rhombohedral LaAlB$_2$O$_6$ [R$\bar{3}$, #148], $\mathrm{Ti_{La}}$, 1 out of 4
functional: r2SCAN+D3(BJ)
total magnetization of the cell: 1 μB
maximum spin magnetic moment on a single atom: 0.856 μB

tetragonal BaLaFeO$_4$ [I4mm, #107]
functional: DFT-r2SCAN
lattice constant a: 3.909 Å
length of lattice vector c: 13.49 Å